{"formula": "monoclinic hafnium oxide", "sg": "P2₁/c", "case": "Te at the O position (TeO), O site, CN = 4 (Hf), d_avg = 2.20 Å, M = 0 μB (q = +4), 1 μB (q = +3)", "xc": "HISS", "remark": "it has rearranged away from the named sites; one charge is never the lowest (negative U); an unsure charge correction; such values missed their lab check", "photon energy of vertical emission on electron capture at charge +4, if radiative [eV]": 1.51, "vertical electron photoionization energy of the defect in charge state +3 [eV]": 4.78}